According to HSE06+D3(BJ), Sc2CF2 (P-3m1) has an electron effective mass of 0.59 m₀.